Computed values

| Crystal | Space group | System | Theory | Remark | Result |
|---|---|---|---|---|---|
| Ti₄FeNi | #123 | - | EAM (force field) | - | K0 122 GPa |
| Ti₄CoP | #97 | - | DFT-PBEsol | - | lowest ω_opt(Γ) (< 0 if imaginary) 98.80 1/cm |
| SnCdS₂ | #123 | - | DFT-HSE06 | - | calculated band gap 0.0 eV |
| LiLuSTe | P3m1 | - | LDA+SOC | - | hole effective mass (harmonic mean over directions) 0.275 m_e |
| Hf₂InN | #160 | - | MS-B86bl | - | D(E) averaged from about 0.2 eV below to about 0.2 eV above EF 0.366 states/eV per atom; mean Fermi velocity ⟨vF⟩ 4.797 10⁵ m/s |
| Sr₂IrRuFe₂Sn₄ | #21 | - | DFT-PBEsol | - | D(E) averaged from about 0.2 eV below to about 0.2 eV above EF 1.004 states/eV per atom; spin polarization near the Fermi level -48.84 %; highest spin moment of any atom 2.135 Bohr magnetons |
| BiScO₂S | #99 | - | SevenNet-l3i5 (machine-learned potential) | without LO-TO splitting | highest optical phonon frequency at Γ 495 1/cm |
| BaMgPO₄F | #15 | - | DFT-r2SCAN | without LO-TO splitting | highest optical phonon frequency at Γ 1027 1/cm |
| Nb4Cu | Fmmm | on the lattice of Nb4Au | DFT-PBEsol | - | lowest ω_opt(Γ) (< 0 if imaginary) 63.45 1/cm |
| Cd₂Sc₃InO₈ | #166 | - | DFT-PBEsol | - | K0 149 GPa |
| Ga₂Al₂N₃P | #156 | (0001)-plane biaxial strain: +1.6% | PET-OMat-S (machine-learned potential) | - | lowest ω_opt(Γ) (< 0 if imaginary) 78.42 1/cm |
| ordered Ga₀.₈₇₅Al₀.₁₂₅ | #187 | - | MS0 | - | D(E) averaged from about 0.2 eV below to about 0.2 eV above EF 0.373 states/eV per atom |
| Hf2TiS4Se2 | Cm | - | r²SCAN+D3(BJ) | doubtful | electron effective mass 0.68 m_e |
| Y₆AlSn | #123 | - | DFT-PBEsol | - | single-crystal elastic constant C33 89.01 GPa; single-crystal elastic constant C44 39.94 GPa; ν_VRH 0.247; polycrystalline longitudinal sound velocity 4.313 km/s; shear sound speed (polycrystalline) 2.499 km/s; Debye temperature from elastic wave velocities 277.0 K |
| Ba₂Cu₃S₅ | #65 | (001)-plane biaxial strain: +1% | HISS | doubtful: it relaxed to a cell whose proportions differ from the given one's by over 8% | calculated band gap 0.0 eV |
| Zr₂TiCu | #123 | - | AM05 | - | lowest ω_opt(Γ) (< 0 if imaginary) 115.8 1/cm |